First-principles data

With MS2, we obtain for CoP2 (space group P21/c) an E<sub>form</sub> of -0.5 eV per atom.
With BEEF-vdW, we obtain for alpha-MnSO<sub>4</sub> an E<sub>form</sub> of -1.5 eV per atom. In the lab, it shows a formation enthalpy of -1064 kJ/mol (298 K).